Calculated properties

(2×1)-reconstructed Si(100) carrying one H on every dimer atom, etch step (*Si)2(*SiH)GeF + HF(g) + H2O(g) → (*Si)(*SiH)GeF2 + *SiH + H2O(g) (HF breaking the Ge-Si back bond, with H2O as the proton's relay; Ge in place of the reacting Si atom), cell area 1.18 nm² by ωB97M-V//r2SCAN+rVV10 (remark: r2SCAN+rVV10 missed its lab check on barriers) → activation barrier (from the adsorbed state) 2.12 eV, transition-state energy (relative to the separated reactants) 1.13 eV, reverse barrier (from the adsorbed products) 1.65 eV
CH2C(C)OH(ads) → CHC(C)OH(ads) + H(ads) on the Rh(211) surface by RPBE//rev-vdW-DF2 (remark: not checked against measurements) → reaction energy (each species adsorbed separately) -0.40 eV